r2SCAN+D4 run on tetracyanoethylene (space group P-43m) (remark: doubtful: it includes the strain energy of another functional's geometry) finished: energy relative to the P21/c phase = -298.5 meV atom⁻¹
MACE-MPA-0 (machine-learned potential) run on Cs2HfO3 (space group Cmcm) finished: energy relative to the P21/c phase = -69.43 meV atom⁻¹
RPA@r2SCAN run on PtSe2 (space group P63/mmc) finished: energy relative to the P21/c phase = 381.7 meV atom⁻¹
LDA (VWN) run on gold monosulfide (space group P6_3/mmc) (remark: doubtful: it includes the strain energy of another functional's geometry) finished: energy relative to the P21/c phase = 288.7 meV atom⁻¹
r2SCAN+D3(BJ) run on samarium disulfide (space group P4/nmm) (remark: doubtful: it includes the strain energy of another functional's geometry) finished: energy relative to the P21/c phase = 79.34 meV atom⁻¹
SG4 run on tin diselenide (space group P6_3/mmc) (remark: doubtful: it includes the strain energy of another functional's geometry) finished: energy relative to the P21/c phase = 93.04 meV atom⁻¹
r2SCAN+D3(BJ) run on silicon diselenide (space group P-3m1) finished: energy relative to the P21/c phase = 107.5 meV atom⁻¹
PBEsol+D3 run on chlorine (space group Cmce) (remark: doubtful: it includes the strain energy of another functional's geometry) finished: energy relative to the P21/c phase = -16.43 meV atom⁻¹
RPA@r2SCAN run on BF2 (space group Fm-3m) finished: energy relative to the P21/c phase = 2467 meV atom⁻¹